Calculated properties

| crystal | space group | system | method | theoretical band gap E_g [eV] |
|---|---|---|---|---|
| titanium trifluoride | R-3c, #167 | same cell size and shape as InF3 | DFT (PBEsol) | 0.0 |